DFT results

hydroxylated α-Al2O3 (0001) facet with bridge-bonded OH at a surface concentration of 15.3/nm², Al atom (in C3H9Al, which has no bond to the surface; bonded to 3 C) of the adsorbed product of the step O-SiMe3* + Al2Me6 → O-Al2Me5* + SiMe4 (earlier: SiMe3(NMe2) binds at O-H and loses NMe2 as HNMe2), surface concentration Γ = 0.73 nm⁻²
functional: PBEsol ΔSCF on r2SCAN+rVV10 geometries
remark: not checked against measurements; the product may have lower forms
core-level Al 2p3/2 binding-energy shift (relative to Al bonded to 4 C in gaseous Al2Me6): -1.68 eV